Calculated properties

Q: What does r2SCAN+D3(BJ) give for InSbS₄ (P2/m) (-1% uniaxial strain along [010])?
A: The lowest optical phonon at the zone centre (negative if imaginary) is 73.08 cm⁻¹.